Computed values

crystal, symmetry, theory, formation energy [eV per atom]
Mg4PdAg5, C2/m, r2SCAN meta-GGA, -0.2
VRb₃S₄, Pnma, r²SCAN+rVV10, -1.4
CuK₃Cs₂Sb₂, R3̄m, r²SCAN+rVV10, -0.5
AgFe₄Hf₅, P4/mmm, r2SCAN meta-GGA, -0.1
Al₄CuPtBa₂, Amm2, r2SCAN meta-GGA, -0.6
ZnGdTlSe₃, Cmcm, r²SCAN+rVV10, -1.3
RhLuF₆, Fm3̄m, r2SCAN meta-GGA, -3.0
AgMnO3, P4/mbm, r²SCAN+U, -1.1
TcLaO₄Cl, C2/m, r2SCAN meta-GGA, -2.3
AlNaGe, P4/nmm, r2SCAN meta-GGA, -0.3
Eu2CmTaO6, P21/c, r2SCAN meta-GGA, -3.3
Ir₄NiY₂P₃, P4̄m2, r2SCAN meta-GGA, -1.0